With r2SCAN molecular dynamics, we obtain for the recoil ejection of N from the surface of pristine Cu(110) after an uptake of 8.4 N atoms nm⁻² (kick along the outward normal to the N atom, which has 4 N-Cu bonds to the surface and is outermost, 0.72 nm² cell at 0 K, one trajectory after a recoil of 6.308 eV) a magnetic moment from the spin density inside the N's atomic spheres at a simulation time of 5.92 fs of 0.00 μB, a magnetic moment from the spin density inside the N's atomic spheres at a simulation time of 12.81 fs of 0.61 μB, a magnetic moment from the spin density inside the N's atomic spheres at a simulation time of 20.25 fs of 1.13 μB, a magnetic moment from the spin density inside the N's atomic spheres at a simulation time of 32.56 fs of 1.68 μB, a magnetic moment from the spin density inside the N's atomic spheres at a simulation time of 47.75 fs of 1.82 μB and a magnetic moment from the spin density inside the N's atomic spheres at a simulation time of 64.55 fs of 1.88 μB.
With r2SCAN molecular dynamics, we obtain for the recoil ejection of N from the surface of bare β-Mo2N(001) (kick along the outward normal to the N atom, which has 5 N-Mo bonds to the surface and is outermost, 1.44 nm² cell at 0 K, one trajectory after a recoil of 8.748 eV) a magnetic moment from the spin density inside the N's atomic spheres at a simulation time of 5 fs of 0.00 μB, a magnetic moment from the spin density inside the N's atomic spheres at a simulation time of 10.57 fs of 0.00 μB, a magnetic moment from the spin density inside the N's atomic spheres at a simulation time of 16.21 fs of 0.00 μB, a magnetic moment from the spin density inside the N's atomic spheres at a simulation time of 25.56 fs of 1.34 μB, a magnetic moment from the spin density inside the N's atomic spheres at a simulation time of 39.62 fs of 1.67 μB and a magnetic moment from the spin density inside the N's atomic spheres at a simulation time of 56.46 fs of 1.81 μB.